PBEsol run on TiO2 in the rutile structure with Gd on 1 of the Ti sites and H on 1 of the interstitial sites in 8 formula units, lowest-energy configuration found, relaxed to zero stress, space group P1, parent rutile axes with a ≤ b (remark: not checked against measurements; the cell is polar, so this may be a frozen ferroelectric's response; undoped rutile TiO2 comes out much too soft; includes local shifts around the defects) finished: ionic dipole moment per unit volume from formal charges = 19.3 μC cm⁻²
r²SCAN+rVV10 run on (001)-oriented TiO2/SiO2 superlattice in the rutile structure, 2/2 cation-plane stacking, stress-free, P-421m symmetry, parent rutile axes (a ≤ b) (remark: not checked against measurements; functionals disagree on whether it's polar; undoped rutile TiO2 comes out much too soft) finished: ionic dipole moment per unit volume from formal charges = 0.0 μC cm⁻²
LDA run on anatase TiO2 with 1 Be for Ti and 1 interstitial Be in 16 formula units, lowest arrangement found, stress-free, space group P1, the ideal anatase cell's axes a ≤ b (remark: not checked against measurements; the cell is polar, so this may be a frozen ferroelectric's response; includes local shifts around the defects) finished: ionic dipole moment per unit volume from formal charges = 12.3 μC cm⁻²
PBEsol run on perovskite SrTiO3 supercell of 4 formula units with 2 Sr replaced by Y and another 1 Sr removed, min-energy config. found, stress = 0, SG Pm, axes apc ≤ bpc ≤ cpc (remark: not checked against measurements; the cell is polar, so this may be a frozen ferroelectric's response; omits the quantum motion that keeps real SrTiO3 non-polar; includes local shifts around the defects) finished: ionic dipole moment per unit volume from formal charges = 32.1 μC cm⁻²
PBEsol run on RP-phase Sr3Ti2O7, (001) film clamped to the lattice of SrMoO3, space group Cmc21, the ideal Ruddlesden-Popper cell's axes a ≤ b (remark: not checked against measurements; functionals give different space groups; the cell is polar, so this may be a frozen ferroelectric's response) finished: ionic dipole moment per unit volume from formal charges = 13.1 μC cm⁻²
PBEsol run on 8-formula-unit SrTiO3 perovskite supercell with 4 Ba substituted for Sr, one quasi-random cell, (001) film clamped to the lattice of SrMoO3, space group Cc, pseudocubic axes a ≤ b (remark: not checked against measurements; for one orientation of the dopants; the cell is polar, so this may be a frozen ferroelectric's response; omits the quantum motion that keeps real SrTiO3 non-polar; includes local shifts around the defects) finished: ionic dipole moment per unit volume from formal charges = 19.2 μC cm⁻²
PBEsol run on Ruddlesden-Popper Sr2TiO4 with 1 Sr replaced by K and 1 Ti replaced by Ta per 4 formula units, lowest arrangement found, stress-free, space group Pmm2, the ideal Ruddlesden-Popper cell's axes a ≤ b (remark: not checked against measurements; the cell is polar, so this may be a frozen ferroelectric's response; includes local shifts around the defects) finished: ionic dipole moment per unit volume from formal charges = 2.8 μC cm⁻²
PBEsol run on RP-phase Sr3Zr2O7, (001) film at +2% biaxial strain, space group Cmc21, the ideal Ruddlesden-Popper cell's axes a ≤ b (remark: not checked against measurements; the cell is polar, so this may be a frozen ferroelectric's response) finished: ionic dipole moment per unit volume from formal charges = 9.1 μC cm⁻²
LDA run on perovskite modification of KTaO3, biaxially strained (001) film, ε = -2%, space group P4mm, pseudo-cubic frame with a ≤ b (remark: not checked against measurements; the cell is polar, so this may be a frozen ferroelectric's response; the soft mode is very sensitive to the pseudopotentials) finished: ionic dipole moment per unit volume from formal charges = 17.4 μC cm⁻²
PBEsol run on 8-formula-unit SrTiO3 perovskite supercell with 4 Ba substituted for Sr, one quasi-random cell, (111) film at +2% biaxial strain, space group Cc, pseudocubic axes a ≤ b ≤ c (remark: not checked against measurements; for one orientation of the dopants; the cell is polar, so this may be a frozen ferroelectric's response; omits the quantum motion that keeps real SrTiO3 non-polar; includes local shifts around the defects) finished: ionic dipole moment per unit volume from formal charges = 26.9 μC cm⁻²
LDA run on rutile TiO2 supercell (8 formula units) with 1 Al and 1 Ta substituting for Ti atoms, (110) film commensurately strained to a RuO2 substrate, minimum-energy configuration among those examined, Cm symmetry, ideal rutile axes ordered a ≤ b (remark: not checked against measurements; for one orientation of the dopants; the cell is polar, so this may be a frozen ferroelectric's response; undoped rutile TiO2 comes out much too soft; includes local shifts around the defects) finished: ionic dipole moment per unit volume from formal charges = 14.2 μC cm⁻²
PBEsol run on SrTiO3 (perovskite, 4 f.u.) with 1 Sc-for-Ti and 1 Ta-for-Ti substitutions, lowest-energy config. found, stress = 0, SG P1, pseudocubic a ≤ b ≤ c (remark: not checked against measurements; functionals disagree on how polar it is; the cell is polar, so this may be a frozen ferroelectric's response; omits the quantum motion that keeps real SrTiO3 non-polar; includes local shifts around the defects) finished: ionic dipole moment per unit volume from formal charges = 10.1 μC cm⁻²
LDA run on Gd-substituted rutile TiO2 (16-f.u. supercell, 2 Gd_Ti, 1 oxygen vacancy), lowest-energy configuration found, relaxed to zero stress, space group P1, parent rutile axes with a ≤ b (remark: not checked against measurements; the rutile cell is partly reconstructed; the rutile cell can't hold a distortion that may lower it; the cell is polar, so this may be a frozen ferroelectric's response; undoped rutile TiO2 comes out much too soft; includes local shifts around the defects) finished: ionic dipole moment per unit volume from formal charges = 10.6 μC cm⁻²
r²SCAN+rVV10 run on (001)-oriented TiO2/HfO2 superlattice in the rutile structure, 1 and 1 cation planes in turn, stress-free, space group Cmm2, the ideal rutile cell's axes a ≤ b (remark: not checked against measurements; the cell is polar, so this may be a frozen ferroelectric's response; undoped rutile TiO2 comes out much too soft) finished: ionic dipole moment per unit volume from formal charges = 20.5 μC cm⁻²